DFT results

formula & case & method & remark & reaction energy for uptake of the ligand [eV] \\
\hline
(01$\bar{1}$2) surface of α-AlF$_3$ at its pentacoordinate site & reaction AlCl2* + F* + SiCl4(g) → AlCl3* + SiFCl3(g) at a top Al atom (originally bonded to 5 F), 1.92 nm² supercell & r2SCAN+rVV10 & not checked against measurements; a state may be metastable & 1.21 \\
amorphous HfOF2 & reaction HfCl2* + F* + SiCl4(g) → HfCl3* + SiFCl3(g) at a top Hf atom (originally bonded to 6 F), 1.39 nm² cell & HSE06-D3(BJ)//r2SCAN+rVV10 & not checked against measurements; one site of one small amorphous model & -0.23 \\
fluorinated (111)-oriented slab of bixbyite In$_2$O$_3$ with 3.4 × 10¹⁴ fluorine atoms per cm² & reaction In(acac)* + F* + Hacac(g) → In(acac)2* + HF(g) at a top In atom (originally bonded to 3 O and 3 F), 1.78 nm² supercell & r2SCAN+rVV10 & not checked against measurements; a state may be metastable & 0.22 \\
F-terminated wurtzite ZnO(10$\bar{1}$0) with 11.9 F/nm² & reaction Zn(OCH3)* + F* + Si(CH3)3(OCH3)(g) → Zn(OCH3)2* + SiF(CH3)3(g) at a top Zn atom (originally bonded to 4 F and 1 O), 1.34 nm² supercell & HSE06-D3(BJ)//r2SCAN+rVV10 & not checked against measurements; the surface is metastable, as it has a lower form & -0.41 \\
HfF4(100) with one added HfF4 unit & reaction Hf(acac)* + F* + Hacac(g) → Hf(acac)2* + HF(g) at the added Hf atom (originally bonded to 6 F), 1.52 nm² cell & HSE06-D3(BJ)//r2SCAN+rVV10 & not checked against measurements & -0.57 \\
fluorinated monoclinic HfO2(-111), with 18.3 F per nm² & reaction Hf(C2H5)2* + F* + Zn(C2H5)2(g) → Hf(C2H5)3* + ZnF(C2H5)(g) at a top Hf atom (originally bonded to already come out onto the surface, 6.3 Å from its site, and has 6 F), in a rebuilt form of the surface, 1.31 nm² cell & rev-vdW-DF2//r2SCAN+rVV10 & not checked against measurements; the surface has many rebuilt forms, and lower ones may exist; the surface is metastable, as it has a lower form & 1.29 \\
amorphous Al2O3 with 7.2 F per nm² & reaction Al(Me2amd)2* + F* + H(Me2amd)(g) → Al(Me2amd)3* + HF(g) (Me2amd = N,N'-dimethylacetamidinate) at a top Al atom (originally bonded to 2 O and 2 F), 1.11 nm² cell & ωB97M-V//r2SCAN+rVV10 & not checked against measurements; crowded by its periodic images; one patch of a glass that a learned potential made; the surface is metastable, as it has a lower form & 0.74 \\
MgF$_2$(110) & reaction Mg(CH3)* + F* + CH4(g) → Mg(CH3)2* + HF(g) at a top Mg atom (originally bonded to 5 F), 1.58 nm² supercell & HSE06-D3(BJ)//r2SCAN+rVV10 & not checked against measurements; a state may be metastable & 3.52 \\